Computed values

## Sc(CH3C(CH2)CH3)I2 surface species on the Al/Sc-terminated (111) facet of Al3Sc
RPBE//rev-vdW-DF2 results
remark: the same calculation in rev-vdW-DF2 missed its lab check
formation energy (against Sc(s), CH4(g), HI(g) and H2(g)): -0.82 eV

## am-Ga2O3, Ga atom (neighbours O at 1.82, 1.89 and 1.92 Å; nearest metal Ga at 3.02 Å; 1.72 Å from the defect) with the most spin in its sphere at an O vacancy (charge +1; the missing O was bonded to 3 Ga; nearest metals Ga at 1.7 Å, Ga at 2.0 Å, Ga at 2.3 Å, Ga at 3.1 Å and Ga at 3.2 Å)
HSE06 on r2SCAN geometries results
remark: not checked against measurements; a learned potential made the glass; this method's Ga and In couplings were 30 to 70% too small in two measured radicals; the isotropic part lacks core polarization; this form is never the stable one in HSE06
isotropic ⁶⁹Ga hyperfine coupling: 3199 MHz
principal ⁶⁹Ga hyperfine value (smallest in size): 3120 MHz
principal ⁶⁹Ga hyperfine value (middle in size): 3122 MHz
principal ⁶⁹Ga hyperfine value (largest in size): 3356 MHz